First-principles data

compound & space group & theory & result \\
\hline
orthorhombic palladium gallium arsenide Pd$_4$GaAs & Pnma & DFT (r2SCAN) & shortest Pd–Ga distance 2.47 Å; shortest Pd–As distance 2.49 Å \\
orthorhombic yttrium aluminum silicide Y$_2$Al$_3$Si & Pmm2 & DFT (r2SCAN) & shortest Al–Si distance 2.43 Å; shortest Al–Al bond length 2.48 Å; shortest Y–Al distance 3.11 Å; shortest Y–Si distance 3.13 Å \\
Ti3NS3 & P21/m & DFT (r2SCAN) & shortest Ti–N distance 2.09 Å; shortest Ti–S distance 2.36 Å \\
orthorhombic ordered VW$_{0.25}$Mo$_{0.75}$ & Pmmm & DFT (r2SCAN) & shortest V–Mo distance 2.64 Å; shortest V–W distance 2.65 Å \\
tetragonal intermetallic Y$_5$Sc$_3$ & P4mm & DFT (r2SCAN) & shortest Y–Sc distance 3.33 Å; shortest Sc–Sc bond length 3.36 Å \\
cubic terbium gold antimonide Tb$_3$Au$_3$Sb$_4$ & I$\bar{4}$3d & DFT (r2SCAN) & shortest Au–Sb distance 2.79 Å; shortest Tb–Au distance 3.03 Å \\
orthorhombic intermetallic V$_2$WRu$_5$ & Pbam & DFT (r2SCAN) & shortest W–Ru distance 2.47 Å; shortest V–Ru distance 2.49 Å \\
trigonal rubidium silver calcium fluoride Rb$_3$Ag$_2$CaF$_9$ & P$\bar{3}$m1 & DFT (r2SCAN) & shortest Ag–F distance 2.18 Å; shortest Ca–F distance 2.21 Å; shortest Rb–F distance 3.08 Å \\
Sc3MgPd4 & I4/mmm & DFT (r2SCAN) & shortest Sc–Pd distance 2.79 Å; shortest Mg–Pd distance 2.83 Å \\
monoclinic Rb$_2$Ag(SCN)$_3$ & P2$_1$/c & DFT (r2SCAN) & shortest C–N distance 1.17 Å; shortest C–S distance 1.64 Å; shortest Ag–S distance 2.52 Å; shortest Rb–N distance 2.96 Å \\
monoclinic NiSeO$_2$ & C2 & r2SCAN+U+rVV10 & shortest Se–O distance 1.72 Å; shortest Ni–O distance 1.92 Å \\
monoclinic scandium nickel silicide ScNi$_3$Si$_2$ & C2/m & DFT (r2SCAN) & shortest Ni–Si distance 2.19 Å; shortest Sc–Ni distance 2.79 Å; shortest Sc–Si distance 2.80 Å \\
V2Fe3Ni3 & Pmmm & DFT (r2SCAN) & shortest Ni–Ni bond length 2.49 Å; shortest Fe–Ni distance 2.50 Å; shortest V–Fe distance 2.51 Å \\
tetragonal K$_2$TcBr$_5$Cl & I4mm & r2SCAN+rVV10 & shortest Tc–Cl distance 2.36 Å; shortest Tc–Br distance 2.50 Å; shortest K–Br distance 3.60 Å \\
NaCaMgFeSi4O12 & C2 & r2SCAN+U & shortest Si–O distance 1.59 Å; shortest Fe–O distance 1.96 Å; shortest Mg–O distance 2.03 Å; shortest Ca–O distance 2.34 Å; shortest Na–O distance 2.38 Å \\
rhombohedral LaAgTeSe & R$\bar{3}$m & r2SCAN+rVV10 & shortest Ag–Te distance 2.88 Å; shortest La–Se distance 2.91 Å \\